Formula  Symmetry  Case  Method  Bader effective charge of an individual O atom at a distance of 4.4 Å from the defect center [e]
InGaZnO4 (IGZO)  No. 10  oxygen-aluminum pair (O_i–Al_Ga), row-ordered Ga/Zn, charge state 0, at the O site coordinated to 1 Ga (1.94 Å) and 3 In (2.21–2.23 Å)  r²SCAN  -1.30